ZnMn₂SiS₅ (Cmm2) / r²SCAN+rVV10 / volume: 21.0 Å3/atom
RuAl2Si (P4/nmm) / r²SCAN / enthalpy of formation: -0.39 eV/atom